DFT results

[GGA-PBEsol] α-cristobalite SiO2(101) with 4.9 single silanols per nm², band of the bend of OH bonded to Si (the higher in wavenumber of 2 such; 2 modes per cell) at the reacting site after the step O-SiMe3* + Sn(NMe2)4 → O-Sn(NMe2)3* + SiMe3(NMe2) (earlier: SiMe3(NMe2) binds at O-H and loses NMe2 as HNMe2), 1.6 nm² cell (remark: not checked against measurements; the product may have lower forms; rough, from few k-points): infrared intensity (per cell, summed over both in-plane directions) = 73 km/mol